Task: estimate the PBEsol result for Ir5CoSi2Ge (space group Pm, monoclinic).
Answer: Ir-site bond distance averaged over the first neighbor shell 2.719 Å